{"compound": "strontium molybdenum nitride SrMo2N3", "space_group": "No. 65", "system": "(001) surface", "method": "r²SCAN+rVV10", "remark": "perhaps lowered by a distortion", "surface energy [J/m²]": 1.13}